Formula	System	Theory	Remark	Electron affinity χ [eV]
rock-salt ytterbium monosulfide	(001) facet, 8.5 Å thick layer	SCAN	4f levels left out	2.6